Crystal	Case	Functional	Remark	⁶⁷Zn NQCC (C_Q) [MHz]
amorphous Ga-Zn-O with Ga:Zn = 1:5	Zn atom (bonded to 4 O at 1.89 to 2.01 Å), defect-free, quenched sample 1	LAK on r²SCAN geometries	such values missed their lab check; a learned potential made the glass	-16.4